First-principles data

HSE predicts that hexagonal As1 Au2 P1 Sr2 [P-6m2, No. 187] has a theoretical band gap of 0.00 eV.